K2MgTe2 (Ibam, no. 72) | r²SCAN+rVV10 | net magnetic moment μ 0.00 μB/atom
Mg5Ru (C2/m) | r²SCAN, with independent particles | k_film(193 nm) 1.69 | Re(ñ) of the film at 193 nm 0.57 | layer thickness d (OD = 3, λ = 193 nm) 70 nm
calcium manganite (R-3, no. 148) | r²SCAN+U | volume per atom 11.5 Å³/atom
Cu2HgSnSeS3 (Cm, no. 8) | r²SCAN | enthalpy of formation -0.37 eV/atom
Zn3In2Te6 (C2, no. 5) | r²SCAN+U | compression modulus 34 GPa
SrPd2Al5 (Immm) | Meep, on r²SCAN | photomask dense-line image contrast 94.3 % | best focus (BF) difference between two pitches on the photomask 14.3 nm
Cu2CoSiO5 (C2/m, no. 12) | derived from displacements and Berry phases for the dielectric response (r²SCAN+U) | lowest polar transverse optical phonon frequency ωTO 83 cm-1
InAsO3 (Pnma, no. 62) | TASK | theoretical energy gap 3.37 eV
Fe8Si (C2/m, no. 12), (401)-oriented surface | r²SCAN | E_surf 2.49 J m-2
Pb3CdSe4 (Pm-3m, no. 221) | HSE06 with spin-orbit coupling | Eg (HSE06+SOC) 0.00 eV | E_inv (HSE06, negative for inverted bands) -0.06 eV
Tl3TaS4 (I-43m, no. 217), (310)-oriented surface | r²SCAN (remark: perhaps lowered by a distortion) | E_surf 0.23 J m-2
SrNiIn4 (Cmcm, no. 63) | PBEsol | volume per atom 22.8 Å³/atom
TiTa6Mo5 (Cmmm, no. 65) | r²SCAN+rVV10 | volume per atom 16.6 Å³/atom
NaAg3HfTe4 (P-43m, no. 215), (311)-oriented surface | r²SCAN (remark: perhaps lowered by a distortion) | E_surf 0.36 J m-2
SrYPd (P21/c, no. 14) | r²SCAN | theoretical energy gap 0.00 eV
BiTiNbO6 (Pna21, no. 33), start: r²SCAN, carriers: electrons | G₀W₀@r²SCAN | minimum eigenvalue of the G0W0 electron effective mass tensor 1.34 m_e | maximum eigenvalue of the G0W0 electron effective mass tensor 6.09 m_e | assured electron DOS mass mde from one-shot GW 4.18 m_e | G₀W₀ conduction-band complexity factor 2.8 | assured electron Fermi-surface complexity factor Nv*K* at the G₀W₀ level 2.8